First-principles data

Formula  Space group  System  Theory  Remark  Result
Ca1 O3 Se1  P21/c, no. 14  hydrogen incorporated on the oxygen sublattice (site 2 of 3), 1/24 substitution  r2SCAN+rVV10  -  ΔE_sub 4.56 eV
Al7 Ga1 N8  Amm2, no. 38  neutral missing aluminum atom (site 3 of 5), calculated in a cell of 48 atoms  DFT (r2SCAN)  doubtful  net spin magnetic moment per cell 0.998 μ_B
Al11RhO18  P1  middle pair  DFT (PBEsol)  doubtful: the cells may differ in a second way, such as a distortion that only some of them made, so their differences needn't come from the stated change  pair interaction energy (negative = attractive) 1.393 eV
Pb7 Se6 Te1  R-3m, no. 166  neutral missing lead atom (site 1 of 4), 42-atom cell, μi = μi(pure element)  SevenNet-l3i5 (machine-learned potential)  -  E_form 1.17 eV
C1 Hf1 In1 Nb1 (11-20)  P-3m1, no. 164  film 8.1 angstroms in thickness  DFT (PBEsol)  -  vacuum work function 3.52 eV
As2 Cs4 Ni1  R-3m, no. 166  neutral missing cesium atom (4-fold site), calculated in a cell of 28 atoms  WC  -  net spin magnetic moment per cell 7 μ_B; largest atomic spin magnetic moment 0.837 μ_B
Co1 Ir8  I4/mmm, no. 139  -  DFT (r2SCAN)  -  electronic DOS in a window of about ±0.2 eV centered on the Fermi energy 0.961 states/eV per atom
W2Mo3S2Se8  Cm  -  PET-MAD-S 1.6+D3(BJ) (machine-learned potential)  -  cell volume per atom 20.1 Å³ per atom
pyrochlore Sc2Mn2O7  -  bismuth incorporated on the manganese sublattice, 1/8 substitution  GAM  -  calculated widest gap in the density of states around EF 0.497 eV; calculated HOMO-LUMO energy gap ΔEHL 0.019 eV
Al1 Ga3 O12 Y4  P-1, no. 2  -  DFT (PBEsol)  -  ΔE_mix vs. Pnma YGaO3 and Pnma YAlO3 4.050 meV/atom
C6 Ti2 V3 Zr1  P-1, no. 2  -  DFT (r2SCAN)  -  a-axis length 3.041 angstrom; b lattice parameter 5.279 angstrom; c-axis lattice parameter 8.038 angstrom
Ga2 Na2 O2 S1 Se1  Pm, no. 6  lead incorporated on the sodium sublattice (4-fold site), 1/8 substitution  hybrid DFT (HSE06)  -  calculated widest gap in the density of states around EF 1.907 eV; calculated HOMO-LUMO energy gap ΔEHL 1.021 eV; net spin magnetic moment per cell 1 μ_B; largest atomic spin magnetic moment 0.281 μ_B
Se2 Sn1 Zn1  P63mc, no. 186  -  rVV10  -  cell volume per atom 28.8 Å³ per atom
SrInP  -  (100) film, about 7 Å thick (on the ordered crystal's own axes)  WC  doubtful  electronic DOS in a window of about ±0.2 eV centered on the Fermi energy 0.405 states/eV per atom
Ge3 N4  I41/amd, no. 141  iron incorporated on the germanium sublattice (4-fold site), 1/12 substitution  DFT (PBEsol)  -  ΔE_sub 2.19 eV
TiAl  P3m1  neutral Al-on-Ti antisite (site 5 of 5), 40-atom cell  HSEsol  -  electronic DOS in a window of about ±0.4 eV centered on the Fermi energy 0.619 states/eV per atom
Co1 Cr2 Se4 (110)  C2/m, no. 12  film 3.4 angstroms in thickness  hybrid DFT (HSE06)  -  net magnetization 1.00 μ_B/atom
La3Au2As4  C2/m  (110) surface, 7.9 Å film  r2SCAN+rVV10  -  electronic DOS in a window of about ±0.2 eV centered on the Fermi energy 0.365 states/eV per atom
Ni3 Pt1 Ta8  P422, no. 89  -  DFT (r2SCAN)  -  transverse elastic wave velocity in the polycrystal 2.563 km s⁻¹; Debye temperature ΘD from the average sound velocity 338.7 K
Bi3 Sb1 Sc4 (010)  P2/c, no. 13  film 8.3 angstroms in thickness  DFT (r2SCAN)  -  vacuum work function 4.10 eV
Ba1 Pd1 Zn2 (001)  Cmcm, no. 63  film 15.1 angstroms in thickness  r2SCAN+SOC  doubtful: it includes the strain energy of another functional's geometry  surface energy σ 0.75 J/m2
In1 Mg2 Pd9  P4/mmm, no. 123  tin incorporated on the indium sublattice, 1/4 substitution  hybrid DFT (HSE06)  -  electronic DOS in a window of about ±0.4 eV centered on the Fermi energy 0.582 states/eV per atom
chalcopyrite ZnGeSb2  I-42d  Al substituting for Zn, 1 in 8  N12  -  calculated HOMO-LUMO energy gap ΔEHL 0.000 eV
Nb4W3  Cm  (010) surface, 4.8 Å film  PET-OMAD-S (machine-learned potential)  -  surface energy σ 3.14 J/m2